First-principles data

| Crystal | Space group | System | Theory | Theoretical band-gap energy [eV] |
|---|---|---|---|---|
| cubic CsRbSnBr$_{6}$ | F$\bar{4}$3m, cubic | - | DFT (LDA) | 1.05 |
| TiAgIn | - | (11$\bar{2}$0)-oriented film, about 9 Å thick | DFT (PBEsol) | 0.00 |
| monoclinic ordered InSe$_{0.75}$S$_{0.25}$ | Pm, monoclinic | 2D sheet, 1 layer | HISS | 2.75 |
| monoclinic Ga$_{4}$AlBN$_{4}$BiSb | Cm, monoclinic | - | hybrid DFT (HSE06) | 0.00 |
| tetragonal Ag$_{2}$CuSnTe$_{4}$(100) surface | I$\bar{4}$2m, tetragonal | 9.2 Å film | hybrid DFT (HSE06) | 0.00 |
| orthorhombic CaBi$_{2}$O$_{4}$(010) surface | Fdd2, orthorhombic | 14.9 Å film | HISS+SOC | 2.61 |
| orthorhombic Y$_{2}$Se$_{3}$(001) surface | Fddd, orthorhombic | 6.0 Å film | hybrid DFT (HSE06) | 2.64 |
| tetragonal TiTa(101) surface | P4/mmm, tetragonal | 10.3 Å film | HSE03 | 0.00 |
| cubic MgScZrIr(110) surface | F$\bar{4}$3m, cubic | 9.4 Å film | hybrid DFT (HSE06) | 0.00 |
| tetragonal Ag$_{3}$Cu$_{4}$(100) surface | I4/mmm, tetragonal | 4.2 Å film | hybrid DFT (HSE06) | 0.00 |
| monoclinic Ba$_{8}$AuIn$_{2}$(110) surface | C2/m, monoclinic | 11.2 Å film | DFT (PBEsol) | 0.00 |
| Y$_{2}$FeGa$_{6}$ | - | (111)-oriented film, about 15 Å thick (on the ordered crystal's own axes), with Zn for the outermost Ga | PBEsol+DMFT | 0.00 |
| orthorhombic RhPd$_{2}$Pt$_{6}$ | Immm, orthorhombic | - | DFT (r2SCAN) | 0.00 |
| orthorhombic Hf$_{3}$Ti$_{2}$In(010) surface | Cmmm, orthorhombic | 6.6 Å film | r2SCAN+SOC | 0.00 |
| orthorhombic Ti$_{5}$WRu$_{6}$(001) surface | Immm, orthorhombic | 6.5 Å film | GAM | 0.00 |
| monoclinic CoAsO$_{4}$ | C2/m, monoclinic | 2D sheet, 4 layers | sX-LDA | 5.22 |